Relaxed structures from a DFT study of P at the Σ7 (321)[-111] symmetric tilt grain boundary in fcc Cu

They can include metastable forms and reference structures, such as a clean host or a free molecule. Learned potentials proposed many of the starting structures, and made any amorphous part.

A periodic cell (200 Cu and 1 P atoms), relaxed in r2SCAN with the first 32 atoms held:
201
Lattice="8.2576 -3.8621 0 8.2576 7.7243 0 0 0 24.3917" pbc="T T T"
Cu 5.228 -0.902 0.662
Cu 3.164 2.96 0.662
Cu 9.357 2.96 0.662
Cu 7.293 6.822 0.662
Cu 3.298 0.558 1.048
Cu 9.491 0.558 1.048
Cu 7.427 4.42 1.048
Cu 13.62 4.42 1.048
Cu 9.492 -2.159 1.667
Cu 7.427 1.703 1.667
Cu 13.621 1.704 1.667
Cu 11.556 5.566 1.667
Cu 7.43 -0.774 1.836
Cu 5.365 3.088 1.836
Cu 11.559 3.088 1.836
Cu 9.494 6.95 1.836
Cu 4.968 -0.919 22.712
Cu 11.162 -0.919 22.712
Cu 9.097 2.943 22.712
Cu 15.29 2.943 22.712
Cu 6.919 -2.384 23.582
Cu 4.854 1.478 23.582
Cu 11.048 1.478 23.582
Cu 8.983 5.34 23.582
Cu 0.879 0.191 23.867
Cu 7.073 0.191 23.867
Cu 5.008 4.053 23.867
Cu 11.202 4.053 23.867
Cu 2.865 -1.233 23.986
Cu 9.059 -1.233 23.986
Cu 6.994 2.629 23.986
Cu 13.188 2.629 23.986
Cu 7.433 -3.182 2.49
Cu 5.367 0.685 2.486
Cu 11.564 0.682 2.484
Cu 9.497 4.546 2.484
Cu 5.392 -1.781 2.993
Cu 3.324 2.078 2.994
Cu 9.517 2.081 2.991
Cu 7.455 5.942 3.003
Cu 3.294 -0.417 3.399
Cu 9.486 -0.417 3.397
Cu 7.42 3.45 3.405
Cu 13.619 3.447 3.409
Cu 1.242 0.905 3.933
Cu 7.434 0.913 3.93
Cu 5.375 4.779 3.943
Cu 11.569 4.779 3.923
Cu 11.578 2.328 4.349
Cu 7.45 -1.538 4.359
Cu 5.381 2.329 4.362
Cu 9.515 6.184 4.367
Cu 11.561 -0.153 4.859
Cu 5.369 -0.147 4.863
Cu 9.495 3.718 4.858
Cu 15.695 3.71 4.88
Cu 3.312 1.213 5.34
Cu 9.5 1.221 5.327
Cu 13.643 5.094 5.341
Cu 7.445 5.087 5.363
Cu 3.314 -1.26 5.788
Cu 9.504 -1.273 5.779
Cu 7.433 2.6 5.789
Cu 13.634 2.604 5.803
Cu 1.254 0.095 6.3
Cu 7.441 0.1 6.28
Cu 5.379 3.965 6.303
Cu 11.576 3.982 6.257
Cu 11.564 1.492 6.732
Cu 7.451 -2.365 6.776
Cu 5.374 1.49 6.77
Cu 9.508 5.357 6.788
Cu 5.386 -0.966 7.235
Cu 3.319 2.862 7.21
Cu 9.496 2.889 7.203
Cu 7.449 6.753 7.261
Cu 3.322 0.38 7.729
Cu 9.504 0.365 7.681
Cu 7.449 4.244 7.745
Cu 13.658 4.27 7.709
Cu 9.512 -2.109 8.16
Cu 7.43 1.747 8.152
Cu 13.636 1.763 8.166
Cu 11.58 5.639 8.154
Cu 11.58 3.165 8.569
Cu 7.455 -0.731 8.676
Cu 5.399 3.107 8.683
Cu 9.525 6.991 8.701
Cu 11.568 0.619 9.091
Cu 7.449 -3.155 9.227
Cu 5.352 0.688 9.221
Cu 9.509 4.546 9.219
Cu 9.5 2.048 9.499
Cu 5.411 -1.761 9.58
Cu 3.329 2.073 9.575
Cu 7.485 5.944 9.597
Cu 3.313 -0.492 10.115
Cu 9.505 -0.498 10.078
Cu 7.461 3.34 10.115
Cu 13.689 3.399 10.054
Cu 1.243 0.917 10.507
Cu 7.399 0.899 10.493
Cu 5.411 4.75 10.478
Cu 11.599 4.809 10.487
Cu 11.654 2.299 10.795
Cu 7.579 -1.46 11.384
Cu 5.474 2.384 11.371
Cu 9.63 6.245 11.396
Cu 11.5 -0.199 11.633
Cu 9.489 3.689 11.609
Cu 5.31 -0.191 11.668
Cu 9.447 1.228 11.744
Cu 15.658 3.66 11.668
Cu 3.332 1.244 11.781
Cu 7.481 5.069 11.795
Cu 13.703 5.107 11.777
Cu 0.99 0.892 12.854
Cu 7.16 0.882 12.857
Cu 13.324 0.908 12.86
P 11.159 2.406 12.879
Cu 11.305 4.815 12.888
Cu 9.105 -0.574 13.261
Cu 2.937 -0.539 13.262
Cu 7.008 3.293 13.255
Cu 13.279 3.366 13.316
Cu 5.001 -1.708 13.873
Cu 2.923 2.108 13.884
Cu 9.072 2.123 13.923
Cu 7.043 6.013 13.865
Cu 7.061 -3.09 14.041
Cu 9.084 4.643 14.05
Cu 4.99 0.756 14.059
Cu 11.156 0.634 14.268
Cu 7.052 -0.685 14.722
Cu 4.982 3.16 14.725
Cu 9.119 7.041 14.703
Cu 11.16 3.247 14.925
Cu 9.093 -2.089 15.219
Cu 7.017 1.768 15.229
Cu 11.167 5.679 15.249
Cu 13.242 1.774 15.26
Cu 7.065 4.262 15.623
Cu 2.935 0.408 15.65
Cu 9.095 0.391 15.696
Cu 13.277 4.305 15.673
Cu 11.166 -0.952 16.197
Cu 4.992 -0.911 16.168
Cu 9.081 2.924 16.22
Cu 15.312 2.944 16.153
Cu 7.05 -2.325 16.603
Cu 4.97 1.524 16.609
Cu 9.105 5.384 16.586
Cu 11.154 1.519 16.682
Cu 0.859 0.136 17.1
Cu 7.042 0.141 17.126
Cu 4.979 3.996 17.11
Cu 11.173 4.031 17.181
Cu 2.919 -1.22 17.604
Cu 9.104 -1.243 17.607
Cu 7.024 2.629 17.598
Cu 13.231 2.642 17.591
Cu 2.912 1.247 18.044
Cu 7.042 5.117 18.016
Cu 13.246 5.133 18.046
Cu 9.092 1.246 18.072
Cu 4.972 -0.107 18.542
Cu 15.296 3.752 18.524
Cu 11.162 -0.121 18.557
Cu 9.091 3.754 18.555
Cu 7.045 -1.504 19.025
Cu 4.97 2.358 19.023
Cu 9.109 6.217 19.007
Cu 11.167 2.361 19.051
Cu 9.099 -2.908 19.48
Cu 7.026 0.962 19.491
Cu 13.229 0.965 19.473
Cu 11.166 4.833 19.504
Cu 2.903 -0.391 19.978
Cu 9.093 -0.395 19.985
Cu 7.026 3.474 19.969
Cu 13.228 3.476 19.966
Cu 4.977 -1.761 20.402
Cu 2.905 2.091 20.405
Cu 9.096 2.096 20.411
Cu 7.041 5.959 20.386
Cu 7.026 -3.136 20.923
Cu 4.958 0.731 20.932
Cu 11.155 0.727 20.936
Cu 9.088 4.593 20.93
Cu 7.052 -0.7 21.463
Cu 4.987 3.164 21.459
Cu 11.183 3.162 21.47
Cu 9.116 7.022 21.456
Cu 9.076 -2.1 21.807
Cu 7.012 1.768 21.808
Cu 13.214 1.77 21.799
Cu 11.143 5.631 21.812
Cu 2.899 0.504 22.346
Cu 9.093 0.504 22.348
Cu 7.03 4.366 22.338
Cu 13.225 4.364 22.337

A periodic cell (199 Cu and 1 P atoms), relaxed in r2SCAN with the first 32 atoms held:
200
Lattice="8.2576 -3.8621 0 8.2576 7.7243 0 0 0 24.3917" pbc="T T T"
Cu 5.228 -0.902 0.662
Cu 3.164 2.96 0.662
Cu 9.357 2.96 0.662
Cu 7.293 6.822 0.662
Cu 3.298 0.558 1.048
Cu 9.491 0.558 1.048
Cu 7.427 4.42 1.048
Cu 13.62 4.42 1.048
Cu 9.492 -2.159 1.667
Cu 7.427 1.703 1.667
Cu 13.621 1.704 1.667
Cu 11.556 5.566 1.667
Cu 7.43 -0.774 1.836
Cu 5.365 3.088 1.836
Cu 11.559 3.088 1.836
Cu 9.494 6.95 1.836
Cu 4.968 -0.919 22.712
Cu 11.162 -0.919 22.712
Cu 9.097 2.943 22.712
Cu 15.29 2.943 22.712
Cu 6.919 -2.384 23.582
Cu 4.854 1.478 23.582
Cu 11.048 1.478 23.582
Cu 8.983 5.34 23.582
Cu 0.879 0.191 23.867
Cu 7.073 0.191 23.867
Cu 5.008 4.053 23.867
Cu 11.202 4.053 23.867
Cu 2.865 -1.233 23.986
Cu 9.059 -1.233 23.986
Cu 6.994 2.629 23.986
Cu 13.188 2.629 23.986
Cu 7.428 -3.18 2.5
Cu 5.365 0.681 2.5
Cu 11.558 0.682 2.496
Cu 9.493 4.545 2.498
Cu 5.383 -1.781 3.008
Cu 3.318 2.08 3.007
Cu 9.511 2.08 3.005
Cu 7.447 5.944 3.011
Cu 3.283 -0.414 3.418
Cu 9.476 -0.415 3.414
Cu 7.412 3.445 3.421
Cu 13.606 3.449 3.418
Cu 1.231 0.914 3.948
Cu 7.424 0.916 3.948
Cu 5.361 4.779 3.947
Cu 11.555 4.78 3.947
Cu 7.432 -1.533 4.38
Cu 5.368 2.327 4.382
Cu 11.562 2.328 4.377
Cu 9.499 6.19 4.383
Cu 5.352 -0.145 4.894
Cu 11.544 -0.146 4.887
Cu 9.479 3.716 4.886
Cu 15.676 3.721 4.897
Cu 3.295 1.225 5.372
Cu 9.485 1.227 5.362
Cu 7.422 5.087 5.373
Cu 13.618 5.094 5.372
Cu 3.292 -1.257 5.818
Cu 9.48 -1.264 5.806
Cu 7.415 2.598 5.827
Cu 13.612 2.606 5.81
Cu 1.233 0.108 6.32
Cu 7.422 0.103 6.323
Cu 5.357 3.972 6.311
Cu 11.548 3.97 6.308
Cu 7.411 -2.353 6.816
Cu 5.348 1.498 6.813
Cu 11.544 1.504 6.797
Cu 9.472 5.361 6.8
Cu 5.353 -0.961 7.281
Cu 3.286 2.894 7.255
Cu 9.479 2.895 7.259
Cu 7.416 6.754 7.262
Cu 9.499 0.382 7.731
Cu 13.605 4.251 7.747
Cu 3.303 0.39 7.767
Cu 7.418 4.24 7.773
Cu 9.47 -2.1 8.185
Cu 7.404 1.757 8.198
Cu 13.6 1.768 8.181
Cu 11.524 5.62 8.182
Cu 11.544 3.14 8.71
Cu 5.337 3.154 8.697
Cu 9.475 6.99 8.709
Cu 7.404 -0.728 8.756
Cu 7.372 -3.172 9.247
Cu 5.352 0.715 9.333
Cu 11.518 0.706 9.251
Cu 9.438 4.56 9.265
Cu 5.322 -1.796 9.599
Cu 3.298 2.099 9.592
Cu 9.509 2.107 9.587
Cu 7.418 5.942 9.594
Cu 3.264 -0.5 10.122
Cu 9.48 -0.516 10.135
Cu 13.593 3.345 10.13
Cu 7.393 3.287 10.195
Cu 1.181 0.91 10.507
P 7.477 0.888 10.48
Cu 5.348 4.763 10.514
Cu 11.516 4.776 10.523
Cu 7.499 -1.478 11.421
Cu 11.654 2.386 11.416
Cu 9.589 6.259 11.419
Cu 5.412 2.395 11.497
Cu 5.202 -0.241 11.729
Cu 11.493 -0.178 11.674
Cu 9.451 3.697 11.699
Cu 15.627 3.677 11.672
Cu 3.263 1.243 11.773
Cu 9.505 1.245 11.776
Cu 7.448 5.101 11.78
Cu 13.625 5.063 11.79
Cu 7.15 0.907 12.757
Cu 9.218 -2.944 12.86
Cu 5.109 4.756 12.857
Cu 11.3 4.772 12.875
Cu 2.906 -0.543 13.256
Cu 9.12 -0.538 13.272
Cu 7.054 3.323 13.26
Cu 13.222 3.287 13.257
Cu 4.975 -1.698 13.863
Cu 2.916 2.163 13.865
Cu 9.106 2.158 13.869
Cu 7.041 6.026 13.862
Cu 7.028 -3.081 14.031
Cu 4.974 0.785 14.035
Cu 11.166 0.787 14.03
Cu 9.101 4.641 14.052
Cu 7.035 -0.661 14.659
Cu 4.973 3.184 14.697
Cu 11.16 3.187 14.708
Cu 9.097 7.051 14.698
Cu 9.076 -2.075 15.209
Cu 7.015 1.777 15.177
Cu 13.206 1.779 15.209
Cu 11.144 5.654 15.212
Cu 2.919 0.422 15.618
Cu 9.112 0.42 15.622
Cu 7.046 4.283 15.62
Cu 13.24 4.283 15.611
Cu 4.97 -0.908 16.142
Cu 11.162 -0.912 16.144
Cu 15.288 2.953 16.142
Cu 9.093 2.95 16.15
Cu 7.021 -2.317 16.564
Cu 4.961 1.539 16.576
Cu 11.15 1.537 16.578
Cu 9.086 5.402 16.58
Cu 0.843 0.148 17.088
Cu 7.038 0.148 17.077
Cu 4.972 4.008 17.089
Cu 11.165 4.012 17.09
Cu 2.901 -1.222 17.57
Cu 9.095 -1.225 17.568
Cu 7.029 2.634 17.556
Cu 13.222 2.64 17.564
Cu 2.904 1.262 18.012
Cu 9.097 1.261 18.013
Cu 7.033 5.125 18.011
Cu 13.227 5.126 18.008
Cu 4.965 -0.104 18.511
Cu 11.158 -0.105 18.514
Cu 9.092 3.759 18.515
Cu 15.285 3.761 18.509
Cu 7.036 -1.499 18.995
Cu 4.97 2.363 18.999
Cu 11.163 2.364 18.999
Cu 9.1 6.227 19.002
Cu 9.095 -2.895 19.463
Cu 7.029 0.968 19.458
Cu 13.223 0.969 19.46
Cu 11.159 4.831 19.462
Cu 7.026 3.473 19.947
Cu 13.22 3.477 19.949
Cu 2.899 -0.386 19.953
Cu 9.091 -0.387 19.952
Cu 4.971 -1.762 20.381
Cu 2.906 2.1 20.384
Cu 9.098 2.1 20.383
Cu 7.034 5.963 20.381
Cu 7.024 -3.134 20.91
Cu 4.959 0.728 20.911
Cu 11.152 0.728 20.911
Cu 9.088 4.591 20.913
Cu 7.049 -0.699 21.445
Cu 4.984 3.165 21.444
Cu 11.178 3.164 21.445
Cu 9.114 7.025 21.448
Cu 9.078 -2.092 21.794
Cu 7.013 1.77 21.793
Cu 13.207 1.771 21.793
Cu 11.145 5.633 21.794
Cu 2.902 0.501 22.329
Cu 9.094 0.501 22.328
Cu 7.029 4.362 22.325
Cu 13.224 4.362 22.328

A periodic cell (199 Cu and 1 P atoms), relaxed in r2SCAN with the first 32 atoms held:
200
Lattice="8.2576 -3.8621 0 8.2576 7.7243 0 0 0 24.3917" pbc="T T T"
Cu 5.228 -0.902 0.662
Cu 3.164 2.96 0.662
Cu 9.357 2.96 0.662
Cu 7.293 6.822 0.662
Cu 3.298 0.558 1.048
Cu 9.491 0.558 1.048
Cu 7.427 4.42 1.048
Cu 13.62 4.42 1.048
Cu 9.492 -2.159 1.667
Cu 7.427 1.703 1.667
Cu 13.621 1.704 1.667
Cu 11.556 5.566 1.667
Cu 7.43 -0.774 1.836
Cu 5.365 3.088 1.836
Cu 11.559 3.088 1.836
Cu 9.494 6.95 1.836
Cu 4.968 -0.919 22.712
Cu 11.162 -0.919 22.712
Cu 9.097 2.943 22.712
Cu 15.29 2.943 22.712
Cu 6.919 -2.384 23.582
Cu 4.854 1.478 23.582
Cu 11.048 1.478 23.582
Cu 8.983 5.34 23.582
Cu 0.879 0.191 23.867
Cu 7.073 0.191 23.867
Cu 5.008 4.053 23.867
Cu 11.202 4.053 23.867
Cu 2.865 -1.233 23.986
Cu 9.059 -1.233 23.986
Cu 6.994 2.629 23.986
Cu 13.188 2.629 23.986
Cu 7.434 -3.183 2.497
Cu 5.37 0.68 2.497
Cu 11.564 0.68 2.498
Cu 9.498 4.543 2.497
Cu 5.39 -1.784 3.004
Cu 3.328 2.078 3.008
Cu 9.52 2.078 3.005
Cu 7.455 5.94 3.006
Cu 3.294 -0.418 3.414
Cu 9.489 -0.418 3.415
Cu 7.424 3.444 3.417
Cu 13.616 3.444 3.413
Cu 1.246 0.911 3.947
Cu 7.441 0.912 3.946
Cu 5.375 4.772 3.947
Cu 11.565 4.773 3.944
Cu 7.449 -1.539 4.374
Cu 5.388 2.322 4.378
Cu 11.579 2.323 4.377
Cu 9.513 6.185 4.378
Cu 5.371 -0.151 4.885
Cu 11.566 -0.153 4.889
Cu 9.499 3.708 4.888
Cu 15.692 3.71 4.886
Cu 3.316 1.218 5.37
Cu 9.512 1.221 5.367
Cu 7.446 5.081 5.371
Cu 13.634 5.081 5.36
Cu 3.312 -1.268 5.811
Cu 9.505 -1.267 5.809
Cu 7.444 2.593 5.817
Cu 13.636 2.595 5.81
Cu 1.254 0.094 6.312
Cu 7.449 0.098 6.31
Cu 5.386 3.961 6.311
Cu 11.576 3.959 6.311
Cu 7.441 -2.374 6.79
Cu 5.381 1.495 6.801
Cu 11.573 1.494 6.798
Cu 9.508 5.349 6.799
Cu 5.383 -0.973 7.252
Cu 3.323 2.887 7.261
Cu 9.516 2.884 7.266
Cu 7.448 6.744 7.262
Cu 9.522 0.377 7.748
Cu 13.642 4.237 7.746
Cu 3.328 0.375 7.754
Cu 7.456 4.232 7.754
Cu 9.521 -2.115 8.17
Cu 7.449 1.742 8.197
Cu 13.635 1.752 8.183
Cu 11.57 5.611 8.184
Cu 7.455 -0.738 8.687
Cu 5.394 3.129 8.707
Cu 11.585 3.122 8.716
Cu 9.522 6.973 8.708
Cu 7.428 -3.195 9.226
Cu 11.554 0.684 9.247
Cu 5.364 0.706 9.252
Cu 9.504 4.536 9.254
Cu 5.371 -1.781 9.565
Cu 3.333 2.084 9.598
Cu 9.529 2.066 9.607
Cu 7.468 5.927 9.593
Cu 3.32 -0.506 10.137
Cu 9.509 -0.508 10.143
Cu 7.453 3.324 10.134
Cu 13.638 3.344 10.136
Cu 1.268 0.889 10.512
Cu 5.383 4.765 10.512
Cu 11.602 4.775 10.526
Cu 7.453 0.875 10.559
P 7.581 -1.579 11.173
Cu 5.502 2.384 11.389
Cu 11.694 2.381 11.37
Cu 9.618 6.223 11.369
Cu 5.364 -0.183 11.691
Cu 11.535 -0.203 11.656
Cu 15.657 3.605 11.687
Cu 9.477 3.673 11.666
Cu 3.374 1.223 11.802
Cu 9.581 1.256 11.825
Cu 7.478 5.066 11.786
Cu 13.784 5.135 11.791
Cu 0.952 0.871 12.862
Cu 13.328 0.932 12.854
Cu 7.118 1.027 12.909
Cu 11.304 4.779 12.854
Cu 8.951 -0.596 13.143
Cu 2.872 -0.557 13.247
Cu 13.224 3.338 13.222
Cu 6.993 3.379 13.312
Cu 2.83 2.192 13.842
Cu 4.929 -1.699 13.87
Cu 9.058 2.2 13.866
Cu 7.014 6.03 13.853
Cu 4.91 0.791 14.038
Cu 11.097 0.786 13.994
Cu 9.09 4.663 14.024
Cu 6.995 -3.093 14.094
Cu 6.969 -0.647 14.712
Cu 4.906 3.2 14.694
Cu 11.134 3.192 14.684
Cu 9.062 7.055 14.712
Cu 9.026 -2.055 15.191
Cu 6.966 1.813 15.235
Cu 13.165 1.798 15.19
Cu 11.105 5.657 15.212
Cu 2.875 0.44 15.608
Cu 9.068 0.424 15.569
Cu 7.01 4.306 15.631
Cu 13.201 4.288 15.617
Cu 4.925 -0.899 16.149
Cu 11.119 -0.902 16.138
Cu 9.063 2.964 16.146
Cu 15.253 2.953 16.15
Cu 6.984 -2.312 16.584
Cu 11.112 1.54 16.558
Cu 4.917 1.551 16.583
Cu 9.053 5.411 16.585
Cu 0.81 0.163 17.087
Cu 7.006 0.161 17.095
Cu 4.939 4.022 17.084
Cu 11.135 4.015 17.083
Cu 2.868 -1.213 17.566
Cu 9.065 -1.21 17.557
Cu 13.191 2.643 17.562
Cu 7 2.653 17.577
Cu 2.873 1.271 18.009
Cu 9.07 1.267 17.996
Cu 7.004 5.133 18.02
Cu 13.194 5.131 18.012
Cu 4.938 -0.097 18.514
Cu 11.133 -0.097 18.509
Cu 9.068 3.766 18.513
Cu 15.258 3.765 18.515
Cu 7.013 -1.492 18.998
Cu 4.945 2.37 19.001
Cu 11.14 2.367 18.991
Cu 9.076 6.234 19.003
Cu 9.072 -2.886 19.46
Cu 7.01 0.975 19.464
Cu 13.201 0.975 19.461
Cu 11.135 4.834 19.46
Cu 9.074 -0.38 19.947
Cu 2.88 -0.38 19.951
Cu 7.008 3.482 19.956
Cu 13.2 3.48 19.951
Cu 4.953 -1.759 20.383
Cu 2.888 2.105 20.382
Cu 9.083 2.104 20.378
Cu 7.017 5.967 20.386
Cu 7.009 -3.13 20.913
Cu 4.945 0.732 20.912
Cu 11.139 0.732 20.911
Cu 9.074 4.595 20.914
Cu 7.04 -0.695 21.443
Cu 4.975 3.168 21.444
Cu 11.169 3.166 21.442
Cu 9.105 7.03 21.446
Cu 9.07 -2.089 21.794
Cu 7.005 1.772 21.796
Cu 13.198 1.772 21.795
Cu 11.135 5.634 21.794
Cu 2.895 0.503 22.329
Cu 9.089 0.502 22.327
Cu 7.023 4.364 22.332
Cu 13.217 4.364 22.331

A slab (200 Cu and 1 P atoms), relaxed in r2SCAN with the first 32 atoms held:
201
Lattice="8.2576 -3.8621 0 8.2576 7.7243 0 0 0 36.37" pbc="T T F"
Cu 4.974 -0.899 16.291
Cu 11.168 -0.899 16.291
Cu 9.103 2.963 16.291
Cu 15.297 2.963 16.291
Cu 6.921 -2.365 17.173
Cu 4.856 1.497 17.173
Cu 11.05 1.497 17.173
Cu 8.985 5.359 17.173
Cu 0.884 0.216 17.443
Cu 7.078 0.216 17.443
Cu 5.014 4.078 17.443
Cu 11.207 4.078 17.443
Cu 2.869 -1.207 17.562
Cu 9.063 -1.207 17.562
Cu 6.998 2.655 17.562
Cu 13.192 2.655 17.562
Cu 5.237 -0.889 18.631
Cu 11.431 -0.889 18.631
Cu 9.366 2.973 18.631
Cu 15.559 2.973 18.631
Cu 3.312 0.571 19.028
Cu 9.506 0.571 19.028
Cu 7.441 4.433 19.028
Cu 13.635 4.433 19.028
Cu 9.502 -2.153 19.629
Cu 7.438 1.709 19.629
Cu 13.631 1.709 19.629
Cu 11.566 5.571 19.629
Cu 7.442 -0.772 19.793
Cu 5.377 3.09 19.793
Cu 11.571 3.09 19.793
Cu 9.506 6.952 19.793
P 7.192 -1.436 6.121
Cu 9.071 -2.807 6.439
Cu 7.038 0.91 6.474
Cu 13.242 0.994 6.499
Cu 11.187 4.902 6.499
Cu 9.125 -0.359 6.867
Cu 2.868 -0.349 6.889
Cu 7.002 3.428 6.891
Cu 13.18 3.459 6.887
Cu 5.019 -1.704 7.167
Cu 2.892 2.117 7.305
Cu 9.071 2.111 7.315
Cu 7.009 5.942 7.312
Cu 6.992 -3.17 7.731
Cu 9.065 4.576 7.74
Cu 4.923 0.746 7.774
Cu 11.137 0.727 7.755
Cu 4.934 3.173 8.229
Cu 11.117 3.181 8.217
Cu 9.058 7.032 8.195
Cu 7 -0.673 8.351
Cu 11.159 5.7 8.733
Cu 9.082 -2.046 8.775
Cu 7.004 1.826 8.758
Cu 13.196 1.834 8.755
Cu 2.881 0.454 9.215
Cu 9.096 0.463 9.227
Cu 7.021 4.314 9.223
Cu 13.208 4.33 9.208
Cu 4.941 -0.926 9.698
Cu 11.152 -0.918 9.689
Cu 9.091 2.946 9.695
Cu 15.28 2.95 9.677
Cu 7.012 -2.32 10.194
Cu 4.956 1.552 10.173
Cu 11.155 1.568 10.176
Cu 9.095 5.421 10.152
Cu 0.825 0.16 10.635
Cu 4.96 4.029 10.635
Cu 11.154 4.034 10.637
Cu 7.019 0.169 10.668
Cu 2.89 -1.208 11.125
Cu 9.086 -1.208 11.132
Cu 7.029 2.656 11.132
Cu 13.222 2.657 11.126
Cu 2.895 1.278 11.59
Cu 9.093 1.282 11.597
Cu 7.03 5.146 11.584
Cu 13.215 5.139 11.604
Cu 4.955 -0.096 12.092
Cu 11.153 -0.093 12.078
Cu 9.091 3.772 12.08
Cu 15.282 3.761 12.087
Cu 7.03 -1.481 12.586
Cu 4.972 2.384 12.568
Cu 11.163 2.388 12.575
Cu 9.092 6.245 12.566
Cu 9.09 -2.879 13.033
Cu 7.027 0.987 13.042
Cu 13.224 0.985 13.027
Cu 11.153 4.849 13.03
Cu 2.892 -0.373 13.521
Cu 9.089 -0.372 13.522
Cu 7.028 3.492 13.519
Cu 13.219 3.488 13.523
Cu 4.967 -1.743 13.968
Cu 2.906 2.119 13.956
Cu 9.101 2.12 13.961
Cu 7.036 5.977 13.965
Cu 7.026 -3.119 14.485
Cu 4.96 0.748 14.484
Cu 11.157 0.745 14.478
Cu 9.09 4.608 14.481
Cu 7.052 -0.682 15.025
Cu 4.987 3.18 15.015
Cu 11.181 3.18 15.021
Cu 9.117 7.041 15.023
Cu 9.083 -2.075 15.37
Cu 7.016 1.79 15.372
Cu 13.211 1.787 15.37
Cu 11.145 5.648 15.372
Cu 2.907 0.518 15.898
Cu 9.101 0.519 15.895
Cu 7.035 4.381 15.9
Cu 13.229 4.381 15.898
Cu 7.444 -3.175 20.477
Cu 5.38 0.686 20.48
Cu 11.573 0.687 20.478
Cu 9.509 4.549 20.477
Cu 5.397 -1.774 20.981
Cu 3.333 2.088 20.98
Cu 9.527 2.088 20.98
Cu 7.462 5.951 20.98
Cu 3.298 -0.412 21.389
Cu 9.491 -0.413 21.388
Cu 13.62 3.45 21.389
Cu 7.427 3.45 21.389
Cu 1.249 0.925 21.916
Cu 7.442 0.926 21.917
Cu 5.378 4.788 21.918
Cu 11.571 4.788 21.917
Cu 7.452 -1.522 22.347
Cu 5.387 2.341 22.348
Cu 11.58 2.341 22.348
Cu 9.516 6.203 22.348
Cu 5.369 -0.141 22.868
Cu 11.562 -0.141 22.866
Cu 9.498 3.721 22.866
Cu 15.691 3.721 22.867
Cu 3.313 1.232 23.335
Cu 9.506 1.232 23.335
Cu 7.442 5.095 23.335
Cu 13.635 5.094 23.336
Cu 3.307 -1.251 23.794
Cu 9.5 -1.251 23.793
Cu 7.435 2.612 23.793
Cu 13.629 2.612 23.793
Cu 1.245 0.122 24.29
Cu 7.438 0.122 24.289
Cu 5.373 3.985 24.29
Cu 11.567 3.984 24.29
Cu 7.438 -2.351 24.763
Cu 5.373 1.511 24.763
Cu 11.567 1.511 24.763
Cu 9.502 5.373 24.762
Cu 5.371 -0.978 25.247
Cu 3.306 2.884 25.246
Cu 9.499 2.884 25.246
Cu 7.435 6.747 25.247
Cu 3.305 0.395 25.724
Cu 9.498 0.395 25.723
Cu 7.434 4.257 25.723
Cu 13.627 4.257 25.724
Cu 9.493 -2.077 26.192
Cu 7.428 1.785 26.192
Cu 13.622 1.785 26.193
Cu 11.557 5.647 26.193
Cu 7.433 -0.692 26.677
Cu 5.369 3.17 26.677
Cu 11.562 3.169 26.677
Cu 9.498 7.032 26.677
Cu 7.427 -3.172 27.142
Cu 5.363 0.69 27.142
Cu 11.556 0.689 27.141
Cu 9.492 4.552 27.141
Cu 5.343 -1.805 27.609
Cu 3.279 2.056 27.608
Cu 9.472 2.057 27.607
Cu 7.408 5.919 27.608
Cu 3.272 -0.462 28.145
Cu 9.466 -0.462 28.144
Cu 7.401 3.4 28.144
Cu 13.595 3.4 28.146
Cu 1.221 0.951 28.614
Cu 7.414 0.951 28.614
Cu 5.35 4.813 28.614
Cu 11.543 4.813 28.614
Cu 7.426 -1.518 29.062
Cu 5.362 2.344 29.063
Cu 11.555 2.343 29.061
Cu 9.491 6.206 29.063
Cu 5.359 -0.147 29.467
Cu 11.552 -0.148 29.467
Cu 9.488 3.714 29.466
Cu 15.681 3.714 29.467
Cu 3.329 1.246 29.864
Cu 9.522 1.245 29.862
Cu 7.458 5.108 29.863
Cu 13.651 5.108 29.864
